formula, case, theory, electron affinity [eV]
orthorhombic bismuth(III) fluoride (100) surface, thickness t = 13.0 Å, HSE06, 2.52